DFT results

Experimentally, ZnB2O4 (phase not stated) has a density of 4.2 g/cm³ (single crystal). r2SCAN+rVV10 gives ZnB2O4 (I-4) a mass density of 4.35 g/cc and a cohesive energy (E_coh) of 6.03 eV atom⁻¹.
r2SCAN predicts that FePt₄Ga₃ (R3, no. 146) has a mass density of 14.67 g/cc, an energy relative to competing phases of 63 meV atom⁻¹, a cohesive energy (E_coh) of 5.04 eV atom⁻¹ and a density of states at the Fermi energy of 0.20 per eV per atom.
r2SCAN+rVV10 gives K₈H₃O (R-3m, no. 166) a mass density of 1.31 g/cc, an energy relative to competing phases of 53 meV atom⁻¹, a cohesive energy (E_coh) of 1.86 eV atom⁻¹ and a density of states at the Fermi energy of 0.26 per eV per atom.
r2SCAN gives PdSn2 (P4/mbm) a mass density of 8.61 g/cc, an energy relative to competing phases of 0 meV atom⁻¹, a cohesive energy (E_coh) of 3.88 eV atom⁻¹ and a density of states at the Fermi energy of 0.39 per eV per atom.
rev-vdW-DF2 gives MgCd₃Sb₈Si₂Br₁₆ (P3m1, no. 156) a mass density of 4.46 g/cc and an energy relative to competing phases of 44 meV atom⁻¹.
r2SCAN gives stumpflite (PtSb) a mass density of 12.59 g/cc, a cohesive energy (E_coh) of 4.54 eV atom⁻¹ and a density of states at the Fermi energy of 0.447 per eV per atom.
r2SCAN predicts that Ca₆Mg₆Pd₆H (P-6, no. 174) (treated as non-magnetic) has a mass density of 4.22 g/cc, a cohesive energy (E_coh) of 3.19 eV atom⁻¹ and a density of states at the Fermi energy of 0.306 per eV per atom.
r2SCAN+rVV10 predicts that HgBeTe2 (Pna21) has a mass density of 6.97 g/cc and a cohesive energy (E_coh) of 2.71 eV atom⁻¹.